DFT results

PBEsol predicts that a (110) slab of calcium bromide chloride (CaBrCl) (P2/m, #10) (film thickness 7.1 Å) has an ionization potential (IP) of 7.04 eV.

rev-vdW-DF2 predicts that a two-dimensional structure of Sn2CuO3 (P4/nmm, #129) (layer count 2) has a mean NN distance of 2.151 Å, a vertical height h between the lowest and highest atoms of 25.08 Å and an average layer spacing d_avg of 13.80 Å.

r2SCAN predicts that a neutral H_i center in SrAgAs (P6_3/mmc, #194) (supercell size: 24 atoms) has a greatest distance moved by any host atom of 0.291 Å.

PET-MAD-S 1.6 (machine-learned potential) predicts that Hf5ZrC2N4 (Cmmm, #65) has a mean atomic volume of 12.0 Å^3/atom.

RPBE predicts that Ru substituting for Pt in PtCuAl4 (I422) (1 in 4) has a density of electronic states g(E) within roughly 0.4 eV on either side of the Fermi level of 0.381 states/eV per atom.

r2SCAN gives In2AlGaS6 (P1) (remark: doubtful) a hole conductivity effective mass (directional harmonic mean) of 1.025 m_e.

PBE+D3(BJ) gives Nb3WS4Te4 (R3m, #160) a highest phonon frequency at q = 0 for the cell used in the calculation of 358.2 cm^-1.

GFN1-xTB (tight binding) predicts that TaSi4C5 (Cm, #8) has a density of electronic states g(E) within roughly 0.4 eV on either side of the Fermi level of 0.285 states/eV per atom.

r2SCAN predicts that a (111) slab of Cu3Au-type VPt3 (film thickness 13.6 Å) has a calculated energy gap of 0.00 eV.

PET-OMat-S (machine-learned potential) gives the (010) surface of Hf3P2 (Pnma) (3.6 Å film) a surface energy γ of 1.82 J/m^2.

PET-OMAD-S+D3(BJ) (machine-learned potential) gives ordered In0.5Ga0.5Se (Cm, #8) a mean atomic volume of 25.3 Å^3/atom.

PBE predicts that a neutral V_Si center (site 2 of 2) in ordered Ge0.75Si0.25 (P3m1, #156) (supercell size: 32 atoms) has an average outward breathing displacement of the defect's nearest neighbours of -0.108 Å and a greatest distance moved by any host atom of 0.500 Å.

MACE-MPA-0 (machine-learned potential) predicts that a B_C center in β-silicon carbide (1 out of 27) has a substitution energy of 1.71 eV.

PBEsol gives a (100) slab of Fe2Ni3 (C2/m, #12) (film thickness 3.6 Å) (remark: doubtful: the k-mesh, or the interpolation on it, may be too coarse) a density of electronic states g(E) within roughly 0.2 eV on either side of the Fermi level of 1.035 states/eV per atom and a spin polarization around the Fermi energy of -64.51 %.

PBE+U gives FeGa2F9 (P-3m1, #164) a max. atomic spin moment m_s of 4.364 Bohr magnetons.

PBE+D3(BJ) gives SnPtS2Se2 (C2/m) (remark: doubtful: the gap is so narrow that the bands may be inverted) a hole conductivity effective mass (directional harmonic mean) of 0.361 m_e.

HSE06@PBE predicts that a (110) slab of CsCl-type cesium iodide (film thickness 16.5 Å) has a calculated energy gap of 4.24 eV. When bulk CsI (Pm-3m) is measured, the band gap is 6.37 eV.

r2SCAN predicts that a (11-20) slab of ordered Hf0.5Zr0.5 (P-6m2, #187) (film thickness 9.5 Å) (remark: doubtful: it includes the strain energy of another functional's geometry) has a surface energy γ of 1.85 J/m^2.

PET-OMAD-S (machine-learned potential) predicts that a (111) slab of platinum (Pt) (Fm-3m, #225) (film thickness 4.6 Å) has a surface energy γ of 1.68 J/m^2. When Pt (Fm-3m) is measured, the mean surface energy is 2.28 J/m² (at the melting point).

LDA gives a (100) slab of SnSi2Ge3 (I-4m2, #119) (d_slab = 4.1 Å, hydrogen termination) a calculated smallest direct gap of 1.466 eV.

GFN1-xTB (tight binding) gives Al3As2P (Cmc2_1, #36) a bulk modulus K of 68 GPa.

PBEsol gives a (001) slab of rock salt vanadium carbide (film thickness 14.4 Å) a mean NN distance of 2.009 Å, a slab thickness between the outermost nuclei of 12.46 Å and a min. internuclear distance of 1.916 Å.

PBE gives a (11-20) slab of NaMoO2 (R-3m, #166) (film thickness 4.2 Å) a density of electronic states g(E) within roughly 0.2 eV on either side of the Fermi level of 0.596 states/eV per atom.

PBE gives a neutral H_i center in ordered Hf0.75Ti0.25O2 (Fmm2, #42) (24-atom simulation cell, with respect to the elemental phases) a defect formation enthalpy ΔH_f of 2.05 eV.

PBEsol gives a (0001) slab of Zr2Ta3 (R-3m, #166) (film thickness 9.8 Å) a mean NN distance of 2.716 Å, a slab thickness between the outermost nuclei of 8.614 Å and a min. internuclear distance of 2.656 Å.

HSE06@PBE predicts that the (11-20) surface of GaAl2P3 (P3m1) (9.6 Å film) has an ionization potential (IP) of 6.06 eV.

MACE-MPA-0 (machine-learned potential) gives a neutral Mg_i center in B4 magnesium oxide (Mg-rich environment, 36 atoms per supercell) a defect formation enthalpy ΔH_f of 3.18 eV.

BLYP gives the (11-20) surface of Ti2NO (R-3m) (9.0 Å film) an E_vac − E_F of 2.98 eV.

PET-MAD-S 1.6 (machine-learned potential) gives a (010) slab of ordered Ta0.5Nb0.5 (Cmmm, #65) (film thickness 18.5 Å) a surface energy γ of 2.31 J/m^2.

SevenNet-0 (machine-learned potential) predicts that a neutral F vacancy (next to 1 Sn) in BaSnF4 (P4/nmm) (24-atom cell, from the pure elements) (remark: doubtful: it includes the strain energy of another functional's geometry) has a defect formation enthalpy ΔH_f of 4.41 eV.

PBEsol predicts that Nb3Co8Al (C2/m, #12) has a mean atomic volume of 12.0 Å^3/atom.

rSCAN gives Hf5TiN6 (P4/mmm, #123) a density of electronic states g(E) within roughly 0.4 eV on either side of the Fermi level of 0.324 states/eV per atom.